Zr2CuSi4(001) surface (Cmcm, No. 63), slab thickness = 7.3 Å by PBEsol -> calculated band gap 0.00 eV
HfZr2TiN4(11-20) surface (P-6m2, No. 187), slab thickness = 4.6 Å by EV93 -> calculated band gap 0.00 eV
Sr4Mg2BiP3 (Cm, No. 8) by PBEsol+D3(BJ) -> calculated band gap 0.59 eV
Cu8GaSiGe (Imm2, No. 44) by MACE-MPA-0 (machine-learned potential) -> formation energy -0.03 eV/atom
Ba2SiO4(010) surface (P21/m, No. 11), slab thickness = 14.2 Å by HSE12s -> electron affinity 1.49 eV
MnCo4Ni8 (C2/m) by PBEsol -> density of states within about 0.4 eV of the Fermi level 1.276 states/eV per atom, spin polarisation near the Fermi level -44.39 %, shear modulus (Hill average) 111.4 GPa, Young's modulus (Hill average) 283.8 GPa, largest spin moment on one atom 2.832 μB, Poisson's ratio (Hill average) 0.274
SrRhAl4Si2 (P4/mmm, No. 123), thallium-for-aluminum substitution, 1-in-16 replacement by PBEsol -> density of states within about 0.4 eV of the Fermi level 0.253 states/eV per atom
RbHgBiBr6 (P312, No. 149), neutral fluorine interstitial, 27 atoms per supercell by r²SCAN -> calculated widest gap near the Fermi level 2.098 eV, calculated gap between filled and empty levels 0.563 eV
RaCa2Sb2(11-20) surface (P-3m1, No. 164), slab thickness = 10.3 Å by PET-MAD-S 1.6 (machine-learned potential) -> surface energy 0.63 J/m2
Sr2Pt3Sn (R-3m, No. 166) by HSE06 -> density of states within about 0.4 eV of the Fermi level 0.365 states/eV per atom
Hf3Ti2S10 (C2/m, No. 12), 2D sheet, 2 monolayers by PET-MAD-S 1.6+D3(BJ) (machine-learned potential) -> cleavage energy 0.41 J/m2
Sr3Cu2Ge3(110) surface (Cmcm, No. 63), slab thickness = 7.9 Å by r²SCAN+rVV10 -> work function 3.12 eV